DFT results

Calculations on the etch step (*O)3Si(CH3) + Cl(g) → (*O)3Si(CH2•) + HCl(g) (Cl• taking H) on (101) surface of α-cristobalite SiO2 with a single-silanol density of 4.9 nm⁻² (computational cell spanning 1.63 nm² in the surface plane) with HSE06-D3(BJ)//r2SCAN+rVV10 with a ωB97M-V cluster correction (remark: not checked against measurements; the product is barely a minimum) yield an energy required to desorb the volatile reaction product of 0.26 eV.